1. insertion reaction WCl5 + SiF2 → W(SiClF2)Cl4 in the gas phase: PW6B95-D3(BJ)//ωB97X-D3(BJ) (remark: the same calculation in ωB97M-V missed its lab check on transition metals' reaction enthalpies; strong spin-orbit coupling is left out) ΔH of reaction at 298 K -150.2 kJ/mol
2. free-standing (111) slab of monoclinic (P21/c) ZrO2 with 5 cation layers, 49 Å² surface cell, 5 H2O added to each of the top and bottom faces: r2SCAN+rVV10 (remark: not checked against measurements) average bond length in cation layer 1 from the surface (averaged over both surfaces) 2.147 Å, average bond length in cation layer 2 from the surface (averaged over both surfaces) 2.140 Å, average bond length in cation layer 3 from the surface (averaged over both surfaces) 2.141 Å
3. a single Ir adatom on Rh(111) under 1.5% of biaxial compression: DFT-PBEsol (remark: not checked against measurements; functionals disagree on its spin) E_a for hopping along the fast-diffusion direction 0.221 eV
4. H-covered Si(001)-2×1 with unrebonded SB steps, reaction H* + H* → H2(g) (recombinative desorption) at two neighbouring atoms of a step's edge (Ge-H and Ge-H), 4.73 nm² cell: transition-state theory on HSE06-D3(BJ)//r2SCAN+rVV10 (remark: r2SCAN+rVV10 missed its lab check on barriers; a spin crossing wasn't calculated; a state with two lone dangling bonds may have a lower, spin-polarized form) log10(k/s⁻¹) at 400 °C -0.6, log10(k/s⁻¹) at 600 °C 2.7, log10(k/s⁻¹) at 800 °C 4.8, log10(k/s⁻¹) at 1000 °C 6.3
5. Se(CF3)2(g) dissociating to Se(CF3)(g) and CF3(g): B2GP-PLYP-D3(BJ)//ωB97X-D3(BJ) (remark: not checked against measurements) bond dissociation energy at 0 K 2.58 eV
6. α-cristobalite SiO2(101) with 4.9 single silanols per nm², band of the Si-O stretch of OH bonded to Si (mixed with the bend of OH bonded to Si; motion of the slab's own bonds; 4 modes per cell) at the reacting site before the step O-H* + Si(nPr)(OMe)3 → O-Si(nPr)(OMe)2* + MeOH, 1.6 nm² cell: DFT-PBEsol (remark: not checked against measurements; rough, from few k-points) I_IR per cell (in-plane, x + y) 620 km/mol
7. the reaction C2H6* → 2 CH3* on Si/Ti-terminated Ti5Si3(0001): RPBE//rev-vdW-DF2 (remark: the program warned about an electronic state; its magnetic state may differ from rev-vdW-DF2's; the reactant is unbound in this method, so this means little) forward activation barrier from the adsorbed reactant 1.91 eV
8. amorphous AlOF, reaction Al* + 3 F* + 2 HNMe2(g) → Al vacancy + AlF(NMe2)2(g) + 2 HF(g) at a top Al atom (originally bonded to 4 F and 2 O), reconstructed surface, 1.39 nm² cell: rev-vdW-DF2//r2SCAN+rVV10 (remark: r2SCAN+rVV10 missed its lab check on which materials etch; one site of one small amorphous model) overall reaction energy per atom removed 6.58 eV
9. Pca2_1 Hf0.5Zr0.5O2 (011) slab in vacuum (8 cation layers), polar axis c, Hf and Zr in alternate planes, at -3% biaxial strain, bare, faces named by its polarization as cut: one-shot HSE06 on r2SCAN+rVV10 orbitals and geometries (remark: not checked against measurements; the film left that phase as it relaxed, and what it became depends on the search) (E_slab − N·E_bulk)/(2A), with E_bulk at the same strain as the slab 1.133 J/m^2, formation energy from unstrained monoclinic (P21/c) bulk 452.8 meV per cation
10. bromine transfer from adsorbed SiHBr3 to the Si-terminated (10-11) surface of hexagonal MoSi2 to form adsorbed SiHBr2: harmonic transition-state theory on rev-vdW-DF2 (remark: this method missed its lab check on barriers; the surface itself rearranges; the saddle is mainly another motion than the bond's breaking; further bonds break past the saddle) common logarithm of the rate constant of the back reaction in s⁻¹ per site, at 300 °C and unit coverages 0.2
11. an O vacancy near the interface of SiO2 on the polar faces of GaN, 0.7 Å into the amorphous SiO2 from interface 1, the Ga face, (0001), of GaN against SiO2, total charge +2, reaction: H in the O vacancy + H on a nearby anion → the vacancy + H2: HISS + transition-state theory with a kT/h prefactor (remark: one path at one site in one model; not checked against measurements) log10 of the reverse-reaction rate per second with zero-point vibrational energy correction, 125 °C -1.1, log10 of the reverse-reaction rate per second with zero-point vibrational energy correction, 400 °C 4.9
12. YAl3N4 in Cm, W replacing Y (WY), ordered alloy, elemental reference states for all atomic chemical potentials: r2SCAN with HSE06 band edges (remark: not checked against measurements) ΔH_f (E_F = E_VBM + E_g/2) 2.06 eV, preferred defect charge q with the electron chemical potential at mid-gap 2 e
13. amorphous Ga-Zn oxide (Ga:Zn = 1:1), Zn atom (bonded to 4 O; 3.30 Å from the defect) at interstitial H (charge -1; as H on metal; nearest metals Ga at 1.6 Å, Ga at 2.2 Å, Ga at 3.0 Å, Zn at 3.1 Å and Zn at 3.3 Å): DFT-r2SCAN (remark: not checked against measurements; a learned potential made the glass; usually not the lowest form at this charge; without the cell's charged background, about 0.2 eV higher per unit of positive charge; with the core hole its sign may differ) initial-state Zn 1s core-level binding energy shift relative to the Zn average in the defect-free film -0.14 eV, Zn 1s BE shift (initial state only, same atom, defective minus pristine) -0.12 eV
14. amorphous InGaZnO4, Ga atom (bonded to 4 O; to 5 O without the defect; 3.53 Å from the defect) at an O vacancy holding two H (charge +2; as one H on metal and a hydroxyl; the missing O was bonded to 3 In and 1 Zn; nearest metals Zn at 1.7 Å, In at 2.2 Å, In at 2.3 Å, In at 2.5 Å and Zn at 3.0 Å): DFT-r2SCAN (remark: such values missed their lab check; a learned potential made the glass; the sign means little, as η is near 1) C_Q(⁷¹Ga) -8.7 MHz, quadrupolar asymmetry parameter η_Q 0.96
15. F_O in amorphous In-Zn oxide (In:Zn = 1:2), O site originally coordinated by three Zn (1.92, 1.99, 2.06 Å) and one In (2.28 Å), E_F at the CBM, referenced to ½F2 and ½O2: DD-PBE0 (remark: a learned potential made the glass; not checked against measurements; one site in one model; includes a lasting rearrangement of the glass) E^f (q = +1) -1.09 eV
16. a Si dangling bond (backed by two Si and one O) near the interface of HfO2/nitrided SiO2 on Si(001), 0.4 Å into the Si from interface 1, the upper (001) face of Si against SiO2: TASK (remark: one site in one model; shallow levels aren't counted) thermodynamically stable charge state with the Fermi level at the Si valence band maximum 0.00 e, stable charge state with the Fermi level at the conduction band minimum of Si -1 e
17. Ru substituting for Ta in amorphous Cu50Ta50, averaged over sites: PBEsol on r2SCAN geometries (remark: the same calculation in r2SCAN missed its lab check; a learned potential made the glass; only 2 sites gave a value; sites were chosen for an easy hop of the host's atom) activation energy offset from tantalum self-diffusion by vacancy hopping (migration energy difference minus vacancy binding energy) 1.01 eV
18. an isolated pair of neutral Se atoms, lowest electronic state found, relative to the separate atoms: scalar-relativistic CCSD(T) (remark: not checked against measurements) interaction energy at a separation of 0.7 Å 580.7 eV, interaction energy at a separation of 0.8 Å 337.4 eV, interaction energy at a separation of 0.9 Å 207.6 eV, interaction energy at a separation of 1 Å 132.9 eV, interaction energy at a separation of 1.1 Å 86.42 eV, interaction energy at a separation of 1.2 Å 55.92 eV
19. gas-phase reaction Si2Cl6 + NH3 → SiCl3(NH2) + SiHCl3: PBE0-D3(BJ) (remark: not checked against measurements) enthalpy change of the reaction at 298 K -59.9 kJ/mol, entropy of reaction at 298 K and 1 bar 35 J/(mol K)
20. Si substituting for Co at the coincidence interface of Si-terminated CoSi2(111) with Ta-terminated WC-type TaN(0001), antisite areal density 1/0.86 nm⁻², 7:12 coincidence-site supercell, twisted by 10.9°, with -2.2% and -2.2% strain on TaN: RPBE (remark: the same calculation in r2SCAN missed its lab check; an idealized interface, with no sites tried inside the TaN; the conductor would break within itself first) change in work of separation per antisite atom from the Rice–Wang model, antisite on the TaN fracture surface, negative for embrittlement -0.04 eV
21. SiH(NMe2)3 adsorbed on hydroxylated hexagonal La2O3(0001), with 10.0 OH per nm², molecularly adsorbed at 0.83 per nm²: ωB97M-V//r2SCAN+rVV10 (remark: not checked against measurements; one of several forms of this termination; the surface is metastable, as it has a lower form) ΔE_ads (negative means binding) -0.88 eV
22. gas-phase dissociative electron attachment e⁻ + HfEtCl2 → HfEtCl + Cl⁻: r2SCAN-D4//ωB97X-D3(BJ) (remark: not checked against measurements; the spin-orbit correction may lower a closed shell slightly too much) thermodynamic threshold energy at 0 K 1.87 eV
23. bare TiSi2 (001) substrate (C54 phase), surface Ti atom (bonded to 8 Si, and to F of the adsorbate; level with the adsorbate-free surface's top heavy atom) beside intact adsorbed CHF3, surface coverage 0.64 nm⁻²: r2SCAN ΔSCF on r2SCAN+rVV10 geometries (remark: its lab check passed, but had no case like this; the thin slab distorts; the surface is metastable, as it has a lower form; its calibration, in a metal, may not carry over) binding energy E_b of the titanium 2p3/2 level with respect to the Fermi energy after calibration to one experimental line 453.91 eV
24. a free-standing (001) film of 4 cation layers cut from polar orthorhombic (Pca21) HfO2, polar axis c, 1×2 cell, with 1 × (O²⁻ added on the positive face and O²⁻ taken off on the negative face) per 52 Å² cell, faces named by its polarization as cut: r2SCAN+rVV10 (remark: not checked against measurements; the film left that phase as it relaxed, and what it became depends on the search; rough, as the bare film leaves this phase) ΔE per added surface charge pair vs. the bare slab (ΔE < 0 is favorable) 0.429 eV